First-principles data

1. Al5Sb3As2 (Cm, monoclinic): DFT-HSE06 theoretical electronic band gap 1.67 eV